Crystal  Case  Functional  Remark  Result
Cl diffusion along the Σ9 (221)[1-10] symmetric tilt grain boundary in fcc Ir  -  DFT (r2SCAN)  this method missed its lab check  energy penalty for substitutional occupancy by Cl relative to its most stable state there 0.00 eV; relative stability of the Cl_Ir–V_Ir pair (energy above the most stable Cl state there) 0.24 eV; relative energy of the Cl interstitial or interstitialcy, referenced to the most stable Cl state there 1.77 eV
Cl diffusion along the Σ11 (113)[1$\bar{1}$0] symmetric tilt grain boundary in fcc Au  -  RPBE  the same calculation in r2SCAN missed its lab check  energy penalty for substitutional occupancy by Cl relative to its most stable state there 0.27 eV; relative stability of the Cl_Au–V_Au pair (energy above the most stable Cl state there) 0.00 eV; relative energy of the Cl interstitial or interstitialcy, referenced to the most stable Cl state there 1.50 eV
Cl diffusion along the coincidence interface of Cu(001) with TiN(001)  matched at 13:9 surface cells, rotated by 33.7°, TiN strained by 1.5% and 1.5%  RPBE  the same calculation in r2SCAN missed its lab check; an idealized interface  energy penalty for substitutional occupancy by Cl relative to its most stable state there 0.02 eV; relative stability of the Cl_Cu–V_Cu pair (energy above the most stable Cl state there) 0.00 eV; relative energy of the Cl interstitial or interstitialcy, referenced to the most stable Cl state there 0.37 eV